{"formula": "Ba2Pt3InSn4", "sg": "P-4m2", "xc": "DFT-r2SCAN", "CIELAB lightness": 78, "a*": 2, "b* coordinate in CIELAB colour space": 11, "C* value in CIELAB color space": 12}
{"formula": "tetragonal Nb5W4Mo", "sg": "P4/mmm, no. 123", "xc": "DFT-r2SCAN", "CIELAB lightness": 78, "a*": 2, "b* coordinate in CIELAB colour space": 0.00, "C* value in CIELAB color space": 2}
{"formula": "monoclinic Mg8IrPt2", "sg": "C2/m, no. 12", "xc": "DFT-r2SCAN", "CIELAB lightness": 83, "a*": 4, "b* coordinate in CIELAB colour space": 5, "C* value in CIELAB color space": 6}
{"formula": "tetragonal Sc4CSb2", "sg": "I4/mmm, no. 139", "xc": "DFT-r2SCAN", "CIELAB lightness": 65, "a*": 1, "b* coordinate in CIELAB colour space": -5, "C* value in CIELAB color space": 5}